Simulation summary

Calculations on Si: silicon with 1 B and 1 F added, and 3 Si removed, in charge state −1, structure 2e35a1 with r²SCAN yield an E − E_start of -0.17 eV.